First-principles data

Formula & Symmetry & System & Theory & Remark & Result \\
\hline
KTl2AsO4 & I-42m & - & DFT (r2SCAN) & - & cell volume per atom 19.6 Å^3/atom \\
WSiC$_2$ & P$\bar{4}$m2, tetragonal & - & SevenNet-0 (machine-learned potential) & - & C$_{44}$ 36.30 GPa; Poisson's ratio (Hill) 0.410; polycrystalline longitudinal sound velocity 5.920 km/s; polycrystalline transverse sound velocity 2.309 km/s; Θ$_D$ (elastic) 345.1 K \\
W5Ge3 & P63/mcm & -1% biaxial strain in the (10-10) plane & SevenNet-0 (machine-learned potential) & - & strain-induced change in total energy 0.503 meV per atom; mean in-plane stress σ$_∥$ (positive = tensile) -2.276 GPa \\
In4P2AsSb & Pmm2 & +2.25% uniaxial strain along [010] & DFT (PBE) & - & unit-cell edge length a 4.474 Å; cell parameter along the b axis 4.371 Å; c 12.22 Å; mass per unit volume 4.988 g/cm^3; mean nearest-neighbor separation 2.660 Å; shortest Sb–neighbor distance in the first coordination shell 2.817 Å \\
InGaS$_3$ & R$\bar{3}$, rhombohedral & - & MACE-MPA-0 (machine-learned potential) & - & C$_{44}$ 15.69 GPa \\
GeSi3O8 & P312 & - & DFT (PBEsol) & - & formation energy per atom -2.57 eV atom⁻¹ \\
ZrCo$_3$Si$_4$ & Pmm2, orthorhombic & - & DFT (PBE) & - & computed bandgap energy 0.00 eV \\
Na$_4$CdTl$_3$ & P$\bar{4}$m2, tetragonal & -3% equibiaxial strain in (100), other strain components zero & DFT (PBE) & doubtful & first-shell Cd bond distance (max.) 3.239 Å \\
Cs2PtC2 & P-3m1 & +1.5% uniaxial strain along [0001] & DFT (PBE) & - & computed bandgap energy 1.39 eV \\
NbSe2Br2 & C2/m & +3.6% biaxial strain in the (001) plane & PBE+D3(BJ) & - & effective mass of electrons 0.57 m_e \\
Ru$_2$Co$_2$Zn$_2$SiGe & P$\bar{4}$m2, tetragonal & - & revPBE & doubtful & D(E) averaged from about 0.2 eV below to about 0.2 eV above E$_F$ 0.384 states/eV per atom \\
rock-salt HfC & Fm-3m & -2.4% biaxial strain in the (001) plane, other dimensions held & DFT (LDA) & - & D(E) averaged from about 0.2 eV below to about 0.2 eV above E$_F$ 0.145 states/eV per atom \\